1. Na4NiPd3O8 (C2/m): r2SCAN+U average Bader volume of Na 7.8 Å^3, average Bader volume of Ni 10.2 Å^3, average Bader volume of Pd 12.6 Å^3, average Bader volume of O 12.6 Å^3
2. Ba3Sn2Sb2 (C2/m): r2SCAN+rVV10 B 33.8 GPa
3. tetragonal SnZnMg2 (P4/mmm): DFT (r2SCAN) mean Bader effective charge QB of Mg 1.49 e, mean Bader effective charge QB of Zn -1.05 e, mean Bader effective charge QB of Sn -1.94 e
4. hexagonal In3Zr5Sc (P63/mcm): DFT (r2SCAN) absolute value of the nuclear quadrupole coupling constant of indium 38.2 MHz, maximum indium nuclear quadrupole resonance (NQR) frequency 6.32 MHz
5. triclinic C16H12BrNO (P-1): r2SCAN+rVV10 energy offset between the first and second valence bands 0.13 eV
6. Ag2SeO4 (I-42m): DFT (r2SCAN) average Bader volume of Ag 19.5 Å^3, average Bader volume of Se 8.2 Å^3, average Bader volume of O 15.3 Å^3
7. SrGaO2Cl (C2/m): DFT (r2SCAN) absolute value of the nuclear quadrupole coupling constant of gallium 36.5 MHz, maximum gallium nuclear quadrupole resonance (NQR) frequency 18.2 MHz, chlorine electric field gradient (Vzz) 1.14 ×10²¹ V/m², ηQ(Cl) 0.85, absolute value of the nuclear quadrupole coupling constant of chlorine 2.26 MHz, maximum chlorine nuclear quadrupole resonance (NQR) frequency 1.26 MHz
8. yavapaiite (potassium iron(III) sulfate): r2SCAN+U occupation n_2p per O atom 4.9, occupied O 2p band centre relative to the VBM -2.91 eV
9. tetragonal In2BiTe4 (I4/m): r2SCAN+rVV10 effective mass of electrons in the (001) plane 0.54 m0, c-axis electron effective mass 0.86 m0
10. Hf4CoGa (I422): DFT (r2SCAN) magnitude of the Co spin magnetic moment with spin-orbit coupling 1.05 Bohr magnetons, total spin mag. moment incl. SO coupling 0.61 μB per formula unit
11. trigonal Ga2Ni2Mn (P-3m1): DFT (r2SCAN) Fermi-level density of states 0.40 per eV per atom
12. MnCr2GeS6 (R3): DFT (r2SCAN) formation energy per atom -0.78 eV/atom
13. tetragonal CeTl2Se2Cl2 (I4/mmm): r2SCAN+rVV10 electron DOS effective mass 36 m0, effective conduction band density of states (300 K) 5.4e+21 cm⁻³, energy distance from the lowest conduction band to the next 0.04 eV, mh 0.48 m0, density-of-states mass md* for holes 1.4 m0, 300 K effective density of valence-band states NV 4.2e+19 cm⁻³
14. tetragonal Zn3Au4Sr2Ge (P-4m2): DFT (r2SCAN) average Bader volume of Sr 19.0 Å^3, average Bader volume of Au 27.1 Å^3, average Bader volume of Zn 15.5 Å^3, average Bader volume of Ge 19.7 Å^3
15. triclinic C16H12N2O6Zn (P-1): r2SCAN+rVV10 elastic stiffness constant C11 23.0 GPa, elastic stiffness constant C12 15.4 GPa, elastic stiffness constant C13 19.1 GPa, elastic stiffness constant C22 34.0 GPa, elastic stiffness constant C23 18.2 GPa, elastic stiffness constant C33 42.6 GPa
16. trigonal ZrMn2LiSe6 (P-3m1): r2SCAN+rVV10 closest Mn–Se contact distance 2.52 Å, closest Zr–Se contact distance 2.67 Å, closest Li–Se contact distance 2.69 Å
17. tetragonal Mo4ThK4O16 (I41/a): DFT (r2SCAN) effective mass of electrons in the (001) plane 2.4 m0, c-axis electron effective mass 3.9 m0
18. face-centered cubic thallium: DFT (r2SCAN) R(450 nm) 78 %, R(550 nm) 73 %, R(633 nm) 78 %, R(650 nm) 79 %
19. K3FeTa2O9 (P-3m1): hybrid DFT (HSE06) largest unsigned sphere-projected magnetic moment among iron sites 4.07 Bohr magnetons, largest unsigned sphere-projected magnetic moment among oxygen sites 0.38 Bohr magnetons
20. half-Heusler titanium nickel tin: DFT (r2SCAN) closest Ni–Sn contact distance 2.56 Å, closest Ti–Ni contact distance 2.56 Å
21. tetragonal InZn2Rh5La2 (P4/mbm): DFT (r2SCAN) formation energy per atom -0.61 eV/atom
22. tetragonal AlZn4 (I4/m): DFT (r2SCAN) R(450 nm) 75 %, R(550 nm) 78 %, R(633 nm) 95 %, R(650 nm) 96 %
23. tetragonal PuCe2O4Te (P4/mmm): r2SCAN+U occupation n_5f per Pu atom 4.8, band center ε_5f − EF of occupied Pu states -2.57 eV, occupation n_2p per O atom 4.7, band center ε_2p − EF of occupied O states -4.22 eV, occupation n_5s per Te atom 1.7, band center ε_5s − EF of occupied Te states -10.86 eV
24. trigonal GaNiCuF6 (P-31c): hybrid DFT (HSE06) largest unsigned sphere-projected magnetic moment among nickel sites 1.76 Bohr magnetons